Computed values

TaMo$_3$S$_4$Se$_4$ (space group #156) was studied in rVV10, where its lattice constant a equals 3.320 Å, its lattice constant c equals 25.48 Å, its density equals 6.232 g/cm³ and its mean distance to the nearest neighbour equals 2.521 Å.
Within PET-MAD-S 1.6 (machine-learned potential), MgSnPAs (space group #24) is found to have a formation energy of -0.40 eV per atom.
Within PET-OMat-S (machine-learned potential), CaNi4AsP2 (space group P4/mmm) is found to have a formation energy of -0.62 eV per atom.
Within r2SCAN meta-GGA, MgZn3O4 (space group R-3m) (at 8 GPa) is found to have a lattice constant a of 2.971 Å, a lattice constant c of 29.10 Å, a density of 6.368 g/cm³, a mean distance to the nearest neighbour of 2.094 Å, a shortest distance from Zn to its first shell of neighbours of 2.108 Å and a longest distance from Zn to its first shell of neighbours of 2.117 Å.
NbNiGe (space group #139) was studied in LAK, where its density of states within about 0.2 eV of the Fermi level equals 0.718 states/eV per atom and its energy relative to the P4/nmm structure equals 7.41 meV/atom.
Within r2SCAN+SOC, EuMn$_2$P$_2$ (space group #164) (at the lattice parameters of EuMn$_2$As$_2$) is found to have a magnetic moment of 2.53 μB per atom.
Within PET-OMat-S (machine-learned potential), PdPtGe (space group #186) is found to have an elastic constant C44 of 56.56 GPa, a Poisson's ratio (Hill average) of 0.360, a longitudinal speed of sound in a polycrystal of 4.092 km/s, a transverse speed of sound in a polycrystal of 1.912 km/s and an elastic Debye temperature of 252.9 K.
Within TM, PtB (space group #63) is found to have a density of states within about 0.2 eV of the Fermi level of 0.317 states/eV per atom and a mean Fermi velocity of 5.965 10⁵ m/s.